Computed values

crystal, symmetry, system, functional, lowest Γ-point phonon frequency excluding acoustic modes (imaginary reported as negative) [cm-1]
K2ThCu2S4, C2/m, external pressure of 3 GPa, PET-OMat-S+D3(BJ) (machine-learned potential), 81.00